Computed values

triclinic C$_{15}$H$_{13}$BrN$_2$ (P$\bar{1}$, triclinic) by r2SCAN+rVV10 → m$_e$* at 10° from c 1.2 m0, m$_e$* (26° from [01$\bar{1}$]) 3.8 m0, electron effective mass perpendicular to the bc plane 49 m0